First-principles data

GaN(0001) with F:Ga(top) = 3:4, ligand transfer F* + SiCl2(CH3)2 → Cl* + SiFCl(CH3)2, which hands Cl to a top Ga atom (originally bonded to 3 N and 3 F), 1.40 nm² cell by r2SCAN+rVV10 (remark: other bonds change too; the polar slab has an unscreened field) => equilibrium length of the newly formed Cl-Ga bond in the optimized product structure 2.37 angstrom